BVO (P213, no. 198) was studied in r2SCAN, where its net magnetic moment μ equals 0.00 Bohr magnetons per atom.